First-principles data

Calculations on the rhombohedral TiW$_{3}$ (0001) surface (R$\bar{3}$m, #166) (slab thickness = 5.5 Å) with EAM (force field) yield a surface energy per unit area of 2.81 J/m².
Calculations on the rhombohedral In$_{4}$P$_{3}$As (11$\bar{2}$0) surface (R3m, #160) (slab thickness = 8.4 Å) with GGA-PBEsol yield a surface energy per unit area of 0.63 J/m².
With SevenNet-0 (machine-learned potential), we obtain for the Zr$_{2}$GaC MAX phase (11$\bar{2}$0) surface (slab thickness = 8.2 Å) a surface energy per unit area of 1.72 J/m².
Calculations on the trigonal Hf$_{2}$TiSiC$_{4}$ (11$\bar{2}$0) surface (P3m1, #156) (slab thickness = 5.1 Å) with HISS (remark: doubtful: it includes the strain energy of another functional's geometry) yield a surface energy per unit area of 1.91 J/m².
With r2SCAN+rVV10, we obtain for the (110) surface of Ti2FePtSb2 (I-42d) (4.3 Å film) a surface energy per unit area of 1.81 J/m².
With r2SCAN+SOC, we obtain for the tetragonal Ta$_{5}$Ga$_{3}$ (101) surface (I4/mcm, #140) (slab thickness = 11.3 Å) (remark: doubtful: it includes the strain energy of another functional's geometry) a surface energy per unit area of 2.41 J/m².
With HSE, we obtain for the (100) surface of Zr4NiS8 (C2/m) (4.2 Å film) (remark: doubtful: it includes the strain energy of another functional's geometry) a surface energy per unit area of 1.07 J/m².
With optB88-vdW, we obtain for the hexagonal Y$_{3}$RhIn$_{2}$Al$_{3}$ (10$\bar{1}$0) surface (P$\bar{6}$2m, #189) (slab thickness = 12.3 Å) (remark: doubtful: it includes the strain energy of another functional's geometry) a surface energy per unit area of 1.25 J/m².
With r2SCAN+SOC, we obtain for the tetragonal Ta$_{5}$Nb$_{4}$Ru (101) surface (P4/mmm, #123) (slab thickness = 9.5 Å) (remark: doubtful: it includes the strain energy of another functional's geometry) a surface energy per unit area of 2.75 J/m².
With r²SCAN, we obtain for the (100) surface of K2CuNbS4 (Fddd) (6.9 Å film) a surface energy per unit area of 1.08 J/m².
Calculations on the (001) surface of Zr3CoGe2 (Pnma) (10.4 Å film) with r2SCAN+rVV10 (remark: doubtful: it includes the strain energy of another functional's geometry) yield a surface energy per unit area of 2.04 J/m².
Calculations on the monoclinic La$_{6}$SbBi$_{5}$ (010) surface (C2/m, #12) (slab thickness = 20.8 Å) with PET-OMat-S (machine-learned potential) yield a surface energy per unit area of 0.80 J/m².
Calculations on the orthorhombic Co$_{6}$GaAl$_{5}$ (010) surface (Cmmm, #65) (slab thickness = 6.0 Å) with HSE (remark: doubtful: it includes the strain energy of another functional's geometry) yield a surface energy per unit area of 2.56 J/m².
With r2SCAN+SOC, we obtain for the (100) surface of NbPd (C2/m) (4.5 Å film) a surface energy per unit area of 1.85 J/m².
Calculations on the (100) surface of MgCd2SSe2 (Cmc21) (6.3 Å film) with r²SCAN yield a surface energy per unit area of 0.40 J/m².
Calculations on the (11-20) surface of CaAg2Se2 (P-3m1) (6.4 Å film) with HSE yield a surface energy per unit area of 0.53 J/m².